First-principles data

- Si(100)-(2×1) with the dangling bond of every dimer atom saturated by one H, S atom (bonded to 2 Si of the surface) of adsorbed atomic S, θ = 0.85 nm⁻²: r²SCAN+rVV10 (remark: a bond of the surface opens) d(S–Si_surf) 2.16 Å, Δz above the uppermost heavy atom of the adsorbate-free surface 1.4 Å